1. ordered BiSbS1.5Te1.5 (Cm), (010) surface, 6.2 Å thick film: DFT (PBE) (remark: doubtful: the cell's symmetry or starting geometry may have kept it from a lower structure) conduction band minimum below the vacuum level 4.33 eV
2. cerium monotelluride, (110) thin film, ca. 8 Å thick, outermost cerium exchanged for bismuth: DFT (LDA) largest on-site spin moment 0.520 μ_B